Simulation summary

Crystal  System  Method  Remark  Result
interstitial Cl in non-crystalline InGaZnO4  at a site where it rests at charge -1 as a chloride ion, with Cl bonded to In at 2.65 Å, Zn at 2.75 Å, Zn at 2.75 Å, In at 2.95 Å, Fermi level at the conduction band minimum, against ½Cl2  DD-PBE0  a learned potential made the glass; not checked against measurements; one site in one model  formation energy in charge state -1 -1.32 eV
O2 as a molecular interstitial in an amorphous oxide with cation composition Ga:Zn = 1:5  at a site beside a void where it rests at charge 0 as a triplet O2 molecule, with O bonded to Zn at 2.29 Å, and O bonded to Zn at 2.44 Å, Fermi level at the conduction band minimum, against O2 gas  HISS  a learned potential made the glass; not checked against measurements, and a related check on crystals missed; without dispersion; one site in one model  formation energy in charge state 0 1.29 eV; formation energy in charge state -1 -0.01 eV
O adatom on Mo(110) already carrying 7.1 N atoms/nm²  surface cell area 1.12 nm²  rev-vdW-DF2  this method missed its lab check on clean surfaces; the layer rearranges into a higher form than its reference, and a lower one may exist  reaction energy of formation from gaseous H2O and gaseous H2 -1.34 eV; ΔΔE_ads vs. clean surface (positive = weaker binding) 0.49 eV
an interstitial O2 molecule in amorphous In-Ga-Zn oxide (In:Ga:Zn = 1:4:1)  at a site beside a void where it rests at charge 0 as a triplet O2 molecule, with O bonded to Zn at 2.37 Å, and O bonded to Zn at 2.50 Å, Fermi level at the conduction band minimum, against O2 gas  DD-PBE0  a learned potential made the glass; not checked against measurements, and a related check on crystals missed; without dispersion; one site in one model  formation energy in charge state 0 0.86 eV; formation energy in charge state -1 -0.60 eV; formation energy in charge state -2 -1.36 eV
HCO_ads on ruthenium (10-15)  -  RPBE//rev-vdW-DF2  the same calculation in rev-vdW-DF2 missed its lab check  E_f [CH4(g)/H2O(g)/H2(g) reference] 1.53 eV
PF adsorbed on Co/Si-terminated CoSi(100)  -  optB88-vdW//rev-vdW-DF2  the same calculation in rev-vdW-DF2 missed its lab check  E_f [HF(g)/PH3(g)/H2(g) reference] -1.13 eV
atomic H adsorbed on Al-terminated θ-CuAl2(001) precovered with 13.7 O per nm²  1.46 nm² cell  RPBE//rev-vdW-DF2  the same calculation in rev-vdW-DF2 missed its lab check on clean surfaces; the surface itself rearranges; the layer rearranges into a lower form than its reference; the layer has a lower arrangement that the search missed; may include a further rebuilding of the surface  E_form (ref. H2(g)) -0.10 eV; ΔΔE_ads vs. clean surface (positive = weaker binding) -0.07 eV
SiFI2 adsorbed on Si-terminated C54-TiSi2(111)  -  RPBE//rev-vdW-DF2  the same calculation in rev-vdW-DF2 missed its lab check  formation energy relative to HF(g), SiH4(g), HI(g) and H2(g) -2.51 eV
C adatom on Rh(111) already carrying 6.0 I atoms/nm²  surface cell area 1.01 nm²  optB88-vdW//rev-vdW-DF2  the same calculation in rev-vdW-DF2 missed its lab check on clean surfaces  reaction energy of formation from gaseous CH4 and gaseous H2 2.16 eV; ΔΔE_ads vs. clean surface (positive = weaker binding) 0.69 eV
AlClF on Al/Rh-terminated RhAl(110)  -  optB88-vdW//rev-vdW-DF2  the same calculation in rev-vdW-DF2 missed its lab check  formation energy ΔE_f with respect to solid aluminum and gaseous HCl, HF and H2 -4.39 eV
Ta((CH3)3CN)(N(CH3)2)3(NH) adsorbed on N-terminated ε-TaN(10-11)  -  rev-vdW-DF2  this method missed its lab check  formation energy ΔE_f with respect to solid tantalum and gaseous CH4, NH3 and H2 2.67 eV
AlI4 on Al/Sc-terminated Al3Sc(111)  -  RPBE//rev-vdW-DF2  the same calculation in rev-vdW-DF2 missed its lab check; some starts fell apart, so it may be short-lived  E_form (ref. Al(s), HI(g), H2(g)) -4.62 eV